First-principles data

At the r²SCAN level, IrSiP (space group Pmn2$_1$, orthorhombic) ((010)-plane biaxial strain: +1.5%) shows a distance from silicon to the furthest atom in its first coordination sphere of 2.470 Å and a perpendicular strain ε$_⊥$ along the (010) normal of -0.952 %. According to HSE, Nb$_3$TiC$_2$Ge$_2$ (space group P3m1, trigonal) (remark: without LO-TO splitting) has a highest optical phonon frequency at Γ of 654 cm-1. At the OFR2 level, MoRhCo$_6$ (space group P4/mmm, tetragonal) shows a mean atomic volume of 11 A^3/atom. According to vdW-DF3-opt1, Mg6SnSiNF (space group F-43m) has a mean atomic volume of 16 A^3/atom. At the GGA-PBEsol level, VMoSi (space group Pnma, orthorhombic) (at the lattice parameters of HfMoSi) shows a density of states within about 0.4 eV of the Fermi energy of 0.974 states/eV per atom. At the PET-OMat-S (machine-learned potential) level, Ti$_3$Nb$_3$Pd$_2$ (space group R32, rhombohedral) shows a G$_{Hill}$ of 65.67 GPa, a Young's modulus E in the Hill approximation of 172.2 GPa, a C11 of 236.1 GPa, a C12 of 104.8 GPa, a C13 of 117.2 GPa and a C33 of 218.4 GPa. At the PET-OMAD-S (machine-learned potential) level, TiVN$_2$ (space group R$\bar{3}$m, rhombohedral) (-1.2% axial strain in the [11$\bar{2}$0] direction) shows a mean atomic volume of 9 A^3/atom. According to PET-OMat-S (machine-learned potential), In3GaP4 (space group Amm2) (+2.25% biaxial strain in the (001) plane) (remark: without LO-TO splitting) has a highest optical phonon frequency at Γ of 315 cm-1.